First-principles data

Crystal, Space group, System, Functional, Remark, Highest optical phonon frequency at Γ [1/cm]
InAsO4, I41/amd, -, SevenNet-0 (machine-learned potential), without LO-TO splitting, 844
NiVTi2, P4/mmm, -, PET-OMat-S (machine-learned potential), without LO-TO splitting, 283
ordered CaAuP0.5Sb0.5, P3m1, under an applied pressure of 4 GPa, SevenNet-l3i5 (machine-learned potential), without LO-TO splitting, 202
BiTeF, R-3m, -, DFT-PBEsol, without LO-TO splitting, 371
YPd2Al3, P6/mmm, -1.5% biaxial strain in the (10-10) plane, PET-OMat-S (machine-learned potential), without LO-TO splitting, 446
La3As2Se, Immm, -, SevenNet-0 (machine-learned potential), without LO-TO splitting, 154
Mg4HgCdS6, P3m1, -, DFT (r2SCAN), without LO-TO splitting, 400
Zr3S5Te, P3m1, under an applied pressure of 3 GPa, r2SCAN+D3(BJ), without LO-TO splitting, 357